Within r2SCAN, an ordered alloy with C substituting for 1 of 8 N atoms in TiN (#225) (neutral Ti8N7C cell of symmetry Fm-3m, in tension along [100], other stresses relaxed) (remark: not checked against measurements; earlier instabilities weren't tested; the pure host has one before its peak; too small to tell from the k-mesh's error) is found to have an ideal tensile strength change (σ$_{alloy}$ − σ$_{host}$)/σ$_{host}$ of -0.7 %.